DFT results

Calculations on triclinic La5GdN6 (P1, #1) with r²SCAN yield a La 5d orbital occupancy per atom of 1.5, a mean energy of the filled lanthanum 5d states measured from the valence band edge of -1.77 eV, a La 4f orbital occupancy per atom of 0.2, a mean energy of the filled lanthanum 4f states measured from the valence band edge of -1.29 eV, a Gd 5d orbital occupancy per atom of 1.5 and a mean energy of the filled gadolinium 5d states measured from the valence band edge of -1.70 eV.
With r²SCAN, we obtain for monoclinic Fe2Ni (C2/m, #12) a Fe 3d orbital occupancy per atom of 6.7, a Fe 3d-band center vs. E_F (occupied states) of -2.91 eV, a Ni 3d orbital occupancy per atom of 8.8 and a Ni 3d-band center vs. E_F (occupied states) of -2.51 eV.
Calculations on orthorhombic SrPdSi2 (Cmcm, #63) with r²SCAN yield a Pd 4d orbital occupancy per atom of 9.3, a Pd 4d-band center vs. E_F (occupied states) of -4.05 eV, a Si 3p orbital occupancy per atom of 3.1 and a Si 3p-band center vs. E_F (occupied states) of -3.02 eV.
Calculations on rhombohedral Zr4MoC5 (R-3m, #166) with r²SCAN yield a Zr 4d orbital occupancy per atom of 2.8, a Mo 4d orbital occupancy per atom of 4.8, a C 2p orbital occupancy per atom of 3.3 and a C 2p-band center vs. E_F (occupied states) of -3.19 eV.
Calculations on tetragonal Sr4CuRu3O12 (I4/mmm, #139) with r²SCAN+U yield a Cu 3d orbital occupancy per atom of 9.1, a Cu 3d-band center vs. E_F (occupied states) of -4.61 eV, a Ru 4d orbital occupancy per atom of 5.7, a Ru 4d-band center vs. E_F (occupied states) of -4.78 eV, an O 2p orbital occupancy per atom of 5.1 and an O 2p-band center vs. E_F (occupied states) of -3.84 eV.
Calculations on monoclinic C10H16B2N2O2 (C2/c, #15) with r²SCAN+rVV10 yield an O 2p orbital occupancy per atom of 4.6, a mean energy of the filled oxygen 2p states measured from the valence band edge of -5.39 eV, a N 2p orbital occupancy per atom of 3.6 and a mean energy of the filled nitrogen 2p states measured from the valence band edge of -4.71 eV.
Calculations on orthorhombic Ag2CdSiSe2S2 (Fmm2, #42) with r²SCAN yield an Ag 4d orbital occupancy per atom of 9.9, a mean energy of the filled silver 4d states measured from the valence band edge of -3.32 eV, a Cd 4d orbital occupancy per atom of 10, a mean energy of the filled cadmium 4d states measured from the valence band edge of -8.69 eV, a Si 3p orbital occupancy per atom of 2.2 and a Se 4p orbital occupancy per atom of 4.8.
With r²SCAN, we obtain for Ag2Au2Ga (Cmcm) a Ga 4p orbital occupancy per atom of 2.4 and a Ga 4p-band center vs. E_F (occupied states) of -3.80 eV.